DFT results

| Formula | Symmetry | Case | Method | Result |
|---|---|---|---|---|
| ordered Cs0.5Rb0.5O | P-62m | - | full matrix elements in PBEsol, on HSE06's bands | full-matrix-element electron mobility 13 cm2/V·s |
| perovskite NdGaO3 | - | - | full matrix elements in PBEsol, on HSE06's bands | full-matrix-element electron mobility 110 cm2/V·s |
| CuZn2AlTe4 | I-42m | - | full matrix elements in PBEsol, on HSE06's bands | full-matrix-element electron mobility 1200 cm2/V·s |
| BaZn2O3 | Immm | - | full matrix elements in PBEsol, on HSE06's bands | full-matrix-element electron mobility 120 cm2/V·s |
| ordered Al2CSe0.5S0.5 | I-4 | - | full matrix elements in PBEsol, on HSE06's bands | full-matrix-element electron mobility 500 cm2/V·s; μ_h from full matrix elements 68 cm2/V·s |
| chalcopyrite-type NaPN2 | - | - | full matrix elements in PBEsol, on HSE06's bands | full-matrix-element electron mobility 46 cm2/V·s; μ_h from full matrix elements 6 cm2/V·s |
| Na3LaO3 | Pm-3m | - | full matrix elements in PBEsol, on HSE06's bands | full-matrix-element electron mobility 82 cm2/V·s |
| chalcopyrite ZnSiAs2 | - | - | full matrix elements in PBEsol, on HSE06's bands | full-matrix-element electron mobility 460 cm2/V·s |
| sphalerite ZnSe | - | - | full matrix elements in PBEsol, on HSE06's bands | full-matrix-element electron mobility 740 cm2/V·s; μ_h from full matrix elements 81 cm2/V·s |
| ordered BeGe0.5Si0.5P2 | I-4 | - | full matrix elements in PBEsol, on HSE06's bands | full-matrix-element electron mobility 860 cm2/V·s |
| ordered Mg0.25Zn0.75Te | I-42m | - | full matrix elements in PBEsol, on HSE06's bands | full-matrix-element electron mobility 870 cm2/V·s |
| Nb3SBr4Cl3 | P3m1 | carriers: electrons | full matrix elements in PBEsol, on HSE06's bands | full-matrix-element electron mobility 2 cm2/V·s |
| K2NaAs | P63/mmc | - | full matrix elements in PBEsol, on HSE06's bands | full-matrix-element electron mobility 560 cm2/V·s |